{"formula": "clean Mo(110) vs. amorphous SiO2 with 4.1 OH/nm²", "case": "initial uptake of HfCl4 after the inhibitor butylphosphonic acid (100 Pa; a full layer wherever it stays), precursor partial pressure 10 Pa", "xc": "transition-state theory on rev-vdW-DF2//r2SCAN+rVV10 (no better than guessing on published processes)", "remark": "this method missed its lab check on sticking probabilities; first steps on ideal surfaces, not a film's selectivity; one patch of a glass that a learned potential made; the slab has a lower form; this approach missed its lab check on selectivity; uptake on Mo(110) is rough; uptake on SiO2 may be too high", "log10 of the uptake rate on Mo(110) over that on SiO2 (150 °C)": -18.9, "log10 of the uptake rate on Mo(110) over that on SiO2 (250 °C)": -16.2}